{"formula": "Mo(CH3NCH2)* → Mo* + CH3NCH2* on the Si-terminated (110) surface of Mo3Si", "xc": "RPBE//rev-vdW-DF2", "remark": "this method puts whole depositions too far uphill", "reaction energy (each species adsorbed separately) [eV]": 0.58}
{"formula": "loss of one F atom from adsorbed SiF2I to the Co/Si-terminated CoSi(100) surface, leaving SiFI* and F*", "xc": "r²SCAN+rVV10//rev-vdW-DF2", "remark": "not checked against measurements; the slab's lower magnetic state isn't used", "reaction energy (each species adsorbed separately) [eV]": 0.43}
{"formula": "bare Ru(0001) surface", "case": "reaction Ru(dmpd)2 → C14H21Ru* + H* (by C-H scission; Ru(dmpd)2 = bis(2,4-dimethylpentadienyl)ruthenium) at a full inhibitor layer of butanethiol (bound by BuSH → C4H9S* + ½ H2; 5.7 per nm²), less one molecule per cell,, lateral cell area: 1.57 nm²", "xc": "rev-vdW-DF2//r²SCAN+rVV10", "remark": "not checked against measurements; a product has no bond to the surface, and might desorb", "reaction energy (from the separated reactants to the adsorbed products) [eV]": 0.68}
{"formula": "CHCCHCHC* → CCHCHC* + CH* on Al-terminated γ-TiAl(110)", "xc": "optB88-vdW//rev-vdW-DF2", "remark": "not checked against measurements", "reaction energy (each species adsorbed separately) [eV]": -0.49}
{"formula": "Si(100)-(2×1), with one H on each dimer atom", "case": "reaction Si-H* + Si2Cl6 → Si-Si(SiCl3)Cl2* + HCl, 1.18 nm² cell", "xc": "ωB97M-V//r²SCAN+rVV10", "remark": "not checked against measurements", "reaction energy (from the separated reactants to the adsorbed products) [eV]": 0.21, "reaction energy (from the separated reactants to the separated products) [eV]": 0.27, "desorption energy of the gaseous product [eV]": 0.06}
{"formula": "CH3C(O)CHCC* → CH2C(O)CHCC* + H* on the Si-terminated CoSi2(111) surface", "xc": "RPBE//rev-vdW-DF2", "remark": "not checked against measurements; the surface itself rearranges", "reaction energy (each species adsorbed separately) [eV]": 0.93}
{"formula": "native copper oxide modeled as Cu2O(100) with 5.6 bridging OH nm⁻²", "case": "reaction RuCp2 → Ru(C5H5)* + C5H5* (RuCp2 = bis(cyclopentadienyl)ruthenium), lateral cell area: 1.43 nm²", "xc": "optB88-vdW//r²SCAN+rVV10", "remark": "not checked against measurements", "reaction energy (from the separated reactants to the adsorbed products, with the surface annealed) [eV]": 1.57}
{"formula": "dissociation step *CH3C(CH)NCHCHNC(CH)CH3 → *CH3C(CH)NCHCHN + *CH3CCH on the (110) facet of NiAl terminated by both Al and Ni", "xc": "optB88-vdW//rev-vdW-DF2", "remark": "not checked against measurements", "reaction energy (each species adsorbed separately) [eV]": -0.18}
{"formula": "the reaction CH2C(CH)OH* → CHC(CH)OH* + H* on Ni(111)", "xc": "RPBE//rev-vdW-DF2", "remark": "not checked against measurements", "reaction energy (each species adsorbed separately) [eV]": -0.11}
{"formula": "amorphous Al2O3 with 7.2 OH per nm²", "case": "reaction MoOF4 → MoOF3* + F* at a full inhibitor layer of bis(dimethylamino)dimethylsilane (bound by SiMe2(NMe2)2 + H* → SiC4H12N* + C2H7N; 1.8 per nm²), 1.11 nm² cell", "xc": "r²SCAN+rVV10", "remark": "not checked against measurements; one patch of a glass that a learned potential made; the slab has a lower form", "reaction energy (from the separated reactants to the adsorbed products) [eV]": -1.61}
{"formula": "CH3N* → CH3* + N* on Si-terminated TiSi(210) (b < c < a)", "xc": "optB88-vdW//rev-vdW-DF2", "remark": "not checked against measurements", "reaction energy (each species adsorbed separately) [eV]": 0.17}
{"formula": "elementary step cyclo[CH(SiH)CHCHCHCH]_ads → Cp_ads + SiH_ads at the silicon-terminated NbSi2(10-12) surface", "xc": "r²SCAN+rVV10//rev-vdW-DF2", "remark": "not checked against measurements", "reaction energy (each species adsorbed separately) [eV]": -0.25}
{"formula": "surface reaction Ru(CH3CH(CH2)CH3)F4(ads) → RuF4(ads) + CH3CH(CH2)CH3(ads) on Al-terminated RuAl(100)", "xc": "RPBE//rev-vdW-DF2", "remark": "this method puts whole depositions too far uphill", "reaction energy (each species adsorbed separately) [eV]": -0.18}
{"formula": "(001)-(2×1) surface of Ge, clean away from the reaction site", "case": "reaction H* + H* → H2(g) (recombinative desorption) at the two atoms of one dimer (Ge-H and Si-H), 2.56 nm² slab cell", "xc": "rev-vdW-DF2//r²SCAN+rVV10", "remark": "not checked against measurements; other bonds change too; the surface rearranged as it relaxed", "reaction energy (to the separated products) [eV]": 1.19, "reaction energy (to the adsorbed products, before desorption) [eV]": 1.13, "desorption energy of the gaseous product [eV]": 0.05}
{"formula": "bare Mo(110)", "case": "reaction [C2H5O]* + Mo(cht)(CO)3 → [C2H5O]Mo(cht)(CO)2* + CO (Mo(cht)(CO)3 = tricarbonyl(cycloheptatriene)molybdenum) at a full inhibitor layer of ethanol (bound by EtOH → C2H5O* + ½ H2; 5.9 per nm²), less one molecule per cell,, 1.54 nm² cell", "xc": "rev-vdW-DF2//r²SCAN+rVV10", "remark": "not checked against measurements; the reference layer relaxed to a lower form; the separated products may be too high", "reaction energy (from the separated reactants to the separated products) [eV]": 1.19}
{"formula": "bare TiN(100)", "case": "reaction [C4H9S]* + WCl5 → Cl* + [C4H9S]WCl4 at a full inhibitor layer of butanethiol (bound by BuSH → C4H9S* + ½ H2; 5.6 per nm²), less one molecule per cell,, 1.78 nm² cell", "xc": "rev-vdW-DF2//r²SCAN+rVV10", "remark": "not checked against measurements; other bonds change too; the reference layer relaxed to a lower form", "reaction energy (from the separated reactants to the separated products) [eV]": 0.05}
{"formula": "the reaction CH3C(CH2)(CH3)N* → CH3C(CH2)CH3* + N* on Si-terminated tetragonal MoSi2(112)", "xc": "RPBE//rev-vdW-DF2", "remark": "not checked against measurements; the surface itself rearranges", "reaction energy (each species adsorbed separately) [eV]": 0.06}
{"formula": "loss of one F atom from adsorbed RhF2 to the Al/Rh-terminated RhAl(110) surface, leaving RhF* and F*", "xc": "optB88-vdW//rev-vdW-DF2", "remark": "this method puts whole depositions too far uphill", "reaction energy (each species adsorbed separately) [eV]": 0.19}
{"formula": "Rh(CO)4* → Rh(CO)3* + CO* on Rh(111)", "xc": "optB88-vdW//rev-vdW-DF2", "remark": "this method puts whole depositions too far uphill; a ligand is bound by another atom than usual", "reaction energy (each species adsorbed separately) [eV]": -0.52}
{"formula": "SiF2(a) → SiF(a) + F(a) on the Si-terminated (112) face of the tetragonal polymorph of WSi2", "xc": "RPBE//rev-vdW-DF2", "remark": "not checked against measurements; the surface itself rearranges", "reaction energy (each species adsorbed separately) [eV]": -0.16}
{"formula": "bare W(110) surface", "case": "reaction HfCl4 → HfCl3* + Cl* at a full inhibitor layer of butyl(dimethylamino)dimethylsilane (bound by SiMe2(nBu)(NMe2) → SiC8H20N* + ½ H2; 2.0 per nm²), less one molecule per cell,, lateral cell area: 1.48 nm²", "xc": "optB88-vdW//r²SCAN+rVV10", "remark": "not checked against measurements", "reaction energy (from the separated reactants to the adsorbed products) [eV]": -2.26}
{"formula": "amorphous Ta2O5 with 4.7×10¹⁴ OH/cm²", "case": "reaction MoCl5 → MoCl4* + Cl* at a full inhibitor layer of acetic acid (bound by AcOH + OH* → C2H3O2* + H2O; 3.9 per nm²), less one molecule per cell,, lateral cell area: 1.27 nm²", "xc": "optB88-vdW//r²SCAN+rVV10", "remark": "not checked against measurements; in the adsorbed product the ligand only bridges to the surface; one patch of a glass that a learned potential made; the slab has a lower form", "reaction energy (from the separated reactants to the adsorbed products) [eV]": -1.11}
{"formula": "CHNH2* ⟶ CHNH* + H* at the Si-terminated (011) facet of RhSi (MnP structure type, lattice constants b < a < c)", "xc": "RPBE//rev-vdW-DF2", "remark": "not checked against measurements", "reaction energy (each species adsorbed separately) [eV]": -0.03}
{"formula": "decomposition of surface-bound CHNH to surface-bound CNH and hydrogen adatom on Cu(111)", "xc": "RPBE//rev-vdW-DF2", "remark": "not checked against measurements", "reaction energy (each species adsorbed separately) [eV]": 0.02}
{"formula": "the reaction SiF2N(CH3)2* → SiFN(CH3)2* + F* on Si-terminated PtSi(011) (axes b < a < c)", "xc": "RPBE//rev-vdW-DF2", "remark": "not checked against measurements", "reaction energy (each species adsorbed separately) [eV]": -0.08}
{"formula": "a-SiN:H ([H] = 20 at.%, cell composition Si44N62H26)", "case": "reaction Si-H + H2S → Si-SH + H2 of one molecule with one Si-H bond, attack at Si bearing 1 H and 3 N, leaving H attached to 1 Si, one 1.47 Å bond chosen as representative", "xc": "r²SCAN on r²SCAN+rVV10 geometries", "remark": "the same calculation in r2SCAN+rVV10 missed its lab check on reaction energies; the glass is a bond-switching model", "reaction energy (from the free gas and the empty glass, with the by-product removed to the gas, negative if favourable) [eV]": 0.15}
{"formula": "isomerization of the cyclic adsorbate cyclo[CCCCHCHCH]* to ring-opened CCHCHCHCC* on Ir(211)", "xc": "RPBE//rev-vdW-DF2", "remark": "not checked against measurements", "reaction energy (each species adsorbed separately) [eV]": 0.04}
{"formula": "OH-terminated α-cristobalite SiO2(101) with 4.9 OH nm⁻² as single silanols", "case": "reaction O-SiH3* + NH2 → O-SiH2* + NH3 (hydrogen abstraction by a radical; following O-H* + SiH3(NiPr2) → O-SiH3* + HNiPr2; the grafted Si is bonded to one O of the surface), periodic cell with a 1.63 nm² cross section", "xc": "rev-vdW-DF2//r²SCAN+rVV10", "remark": "not checked against measurements", "reaction energy (from the separated reactants to the separated products) [eV]": -0.87, "reaction energy (from the separated reactants to the adsorbed products, before desorption) [eV]": -1.44, "desorption energy of the gaseous product [eV]": 0.57}
{"formula": "the reaction Al(C2H5)3* + ScCp2Cl* → Al(C2H5)3Cl* + ScCp2* on Al/Sc-terminated Al3Sc(111)", "xc": "r²SCAN+rVV10//rev-vdW-DF2", "remark": "this method puts whole depositions too far uphill", "reaction energy (each species adsorbed separately) [eV]": 0.51}
{"formula": "loss of iodine to the surface, cyclo[CH(SiI2)CHCHCHCH]* → cyclo[CH(SiI)CHCHCHCH]* + I*, on Si-terminated C54-TiSi2(111)", "xc": "RPBE//rev-vdW-DF2", "remark": "not checked against measurements", "reaction energy (each species adsorbed separately) [eV]": -0.29}
{"formula": "non-crystalline Si3N4 with 4.3 surface NH2 and 4.3 surface NH per square nanometer", "case": "reaction N-H* + butanal → N-(butanal·H)*, lateral cell area: 1.16 nm²", "xc": "r²SCAN+rVV10", "remark": "not checked against measurements; includes a surface proton's move; its edge-sharing tetrahedra may be unusually reactive; one patch of a glass that a learned potential made; the slab has a lower form", "reaction energy (from the separated reactants to the adsorbed products, with the surface annealed) [eV]": -0.24}
{"formula": "m-ZrO2(-111) hydroxylated with 4.5 bridging OH nm⁻²", "case": "reaction butanal → C4H7O* + H* (as an enolate), lateral cell area: 1.33 nm²", "xc": "ωB97M-V//r²SCAN+rVV10", "remark": "not checked against measurements", "reaction energy (from the separated reactants to the adsorbed products) [eV]": -0.91}